DFT results

We ran r2SCAN on Ba1 Cu2 La1 O5 (No. 123) and found that its Fermi-level density of states is 0.065 per eV per atom.
We ran r2SCAN on Ce1 Ir2 P2 Pu1 (No. 164) and found that its magnitude of the Ce spin magnetic moment with spin-orbit coupling is 0.45 μB and its magnitude of the Pu spin magnetic moment with spin-orbit coupling is 4.31 μB.
When monoclinic cadmium(II) hydroxide is calculated with r2SCAN, the electron DOS effective mass is 0.33 m_0, the effective density of states in the conduction band at 300 K is 4.8e+18 per cm³, the CB1–CB2 separation is 4.45 eV, the effective hole mass is 2.6 m_0, the effective hole mass for density of states calculations is 7.5 m_0 and the effective density of states in the valence band at 300 K is 5.2e+20 per cm³.
When Ca1 Ce3 P4 (No. 65) is calculated with r2SCAN, the resistivity × MFP, worst axis is 128 ×10⁻¹⁶ Ω m² and the spin polarization of the current is 57 %.
We ran r2SCAN on Al1 Cu1 Y2 (No. 123) and found that its avg. Im ε_inter for λ from 800 to 2500 nm is 22.
When Au1 Ca2 Ga3 (No. 69) is calculated with r2SCAN, the interband ε_2 at 3 eV is 7.3 and the interband ε_2 at 5 eV is 5.9.
We ran HSE06 on Ga1 Se2 (No. 2) and found that its computed energy gap is 1.43 eV.
We ran r2SCAN on CaAu2GaAl (P4/nmm) and found that its gold 5d occupation number per atom is 9.6, its band center ε_5d − E_F of occupied Au states is -5.38 eV, its gallium 4s occupation number per atom is 1.4, its band center ε_4s − E_F of occupied Ga states is -6.39 eV, its gallium 4p occupation number per atom is 2.5 and its band center ε_4p − E_F of occupied Ga states is -3.26 eV.